Computed values

| crystal | symmetry | case | method | remark | result |
|---|---|---|---|---|---|
| ordered Ca2AgIn0.5Ga0.5 | #166 | - | PBEsol | - | density of states within about 0.4 eV of the Fermi level 0.632 states/eV per atom |
| Al5Cu2Ir2Ni | #38 | substitutional silicon impurity at the aluminum site (Si_{Al}) (next to 6 Al, 6 Cu and 2 Ni), 1 in 20 | r2SCAN | - | density of states within about 0.4 eV of the Fermi level 0.286 states/eV per atom |
| BaSrAgB2S6 | Cm | - | TM | - | density of states within about 0.4 eV of the Fermi level 0.141 states/eV per atom |
| NiRuScSi2 | #119 | neutral nickel vacancy (V_{Ni}), 25-atom cell | PBEsol | - | density of states within about 0.4 eV of the Fermi level 0.528 states/eV per atom |
| ordered SrAg2In1.5Al0.5 | #115 | - | r2SCAN | - | density of states within about 0.4 eV of the Fermi level 0.474 states/eV per atom |
| AlV3 | #65 | neutral aluminum vacancy (Vac_{Al}), 36-atom cell | PBEsol | - | density of states within about 0.4 eV of the Fermi level 1.200 states/eV per atom |
| HfNiPtZn | #119 | neutral antisite hafnium on the platinum sublattice (Hf_{Pt}), 32-atom cell | PBEsol | - | density of states within about 0.4 eV of the Fermi level 0.539 states/eV per atom |
| Mg3OSc6 | #166 | neutral antisite magnesium on the scandium sublattice (Mg_{Sc}) (site 1 of 2), 40-atom cell | PBEsol | - | density of states within about 0.4 eV of the Fermi level 1.269 states/eV per atom |
| Nb2MoSe6 | P-1 | neutral Nb-on-Mo antisite, 36-atom cell | optB88-vdW | - | density of states within about 0.4 eV of the Fermi level 0.378 states/eV per atom |
| Hf2N5NbZr2 | #5 | - | PBEsol | - | density of states within about 0.4 eV of the Fermi level 0.347 states/eV per atom |
| InSr6Zn | #12 | neutral antisite strontium on the indium sublattice (Sr_{In}), 32-atom cell | r2SCAN | doubtful: the average over energy may be far from the value at the Fermi level itself, and can even change the other way | density of states within about 0.4 eV of the Fermi level 0.960 states/eV per atom |
| Ge2W | #139 | substitutional platinum impurity at the tungsten site (Pt_{W}), 1 in 9 | PBEsol | - | density of states within about 0.4 eV of the Fermi level 0.285 states/eV per atom |
| Ag5Pd3 | #65 | - | HSE12s | - | density of states within about 0.4 eV of the Fermi level 0.225 states/eV per atom |
| B2 InRh | - | - | mTASK | - | density of states within about 0.4 eV of the Fermi level 0.458 states/eV per atom |
| AlCr4V | #216 | - | vdW-DF-cx | - | density of states within about 0.4 eV of the Fermi level 0.632 states/eV per atom |
| NbPtAg4 | P2/m | - | PBEsol | - | density of states within about 0.4 eV of the Fermi level 0.651 states/eV per atom |
| Ca6O8Ru | #139 | - | BEEF-vdW | doubtful: the average over energy may be far from the value at the Fermi level itself, and can even change the other way | density of states within about 0.4 eV of the Fermi level 0.264 states/eV per atom; spin polarisation near the Fermi level -98.75 % |
| NbNi4Rh | #216 | substitutional palladium impurity at the rhodium site (Pd_{Rh}), 1 in 4 | r2SCAN | doubtful: a missing or small moment may come from starting with too little spin, or none | density of states within about 0.4 eV of the Fermi level 1.016 states/eV per atom |
| PdTe4 | P-1 | neutral H interstitial, 30-atom cell | OFR2 | - | density of states within about 0.4 eV of the Fermi level 0.516 states/eV per atom |
| AgCaSi2Zn | #119 | substitutional nickel impurity at the silver site (Ni_{Ag}), 1 in 5 | r2SCAN | - | density of states within about 0.4 eV of the Fermi level 0.217 states/eV per atom |
| Rh6VZr | #123 | substitutional tungsten impurity at the vanadium site (W_{V}), 1 in 4 | r2SCAN | - | density of states within about 0.4 eV of the Fermi level 0.679 states/eV per atom |
| CoPTa | #62 | - | r2SCAN | - | density of states within about 0.4 eV of the Fermi level 0.646 states/eV per atom |
| Al9CaSr4 | #166 | neutral interstitial calcium (Ca_{i}), 28-atom cell | PBEsol | - | density of states within about 0.4 eV of the Fermi level 0.462 states/eV per atom |
| AuAg3In2 | P3m1 | Hg substituting for Ag (site 4 of 6), 1 in 24 | HISS | - | density of states within about 0.4 eV of the Fermi level 0.275 states/eV per atom |